Compound & Space group & Functional & Result \\
\hline
SnMoO4 & P213 & r2SCAN & mean surface energy of the equilibrium shape 0.25 J/m²; flatness of the equilibrium shape 1; elongation of the equilibrium shape 1; sphericity of the equilibrium shape 0.95; formation energy of a 5 nm particle -1.859 eV per atom \\
Li2CoN & P6/mmm & HSE06 & theoretical least direct gap 0.67 eV \\
n = 2 Ruddlesden–Popper Sr3Ti2O7 & - & HSE06 & magnetic moment 0.00 μB per atom \\
AcRu2Ge2 & P4/nmm & r2SCAN & formation energy -0.55 eV per atom \\